First-principles data

Crystal	Space group	System	experiment	Method	K_0 [GPa]
BiScSeTe2	R3m	-	-	PET-MAD-S 1.6+D3(BJ) (machine-learned potential)	38
ZrSe2	P-3m1	-	-	vdW-DF-cx	40
CsCl-type LaIn	-	-	-	PET-OMat-S (machine-learned potential)	47
D03 Fe3Ge	-	-	-	PET-OMat-S (machine-learned potential)	163
TiNiSi2	P4/mmm	-	-	MACE-MPA-0 (machine-learned potential)	187
face-centered cubic copper	-	-	bulk modulus = 137 GPa (fcc, 298 K)	optB86b-vdW	151
YInGaSb3 (yttrium indium gallium antimonide)	C2/m, No. 12	-	-	PET-OMat-S (machine-learned potential)	41
Mo3CrN4 (molybdenum chromium nitride)	P-6m2, No. 187	P3m1 order with 6% unlike pairs	-	PET-OMat-S (machine-learned potential)	306